Simulation summary

orthorhombic PuBaO3 / r²SCAN / magnetic moment: 0.80 μB/atom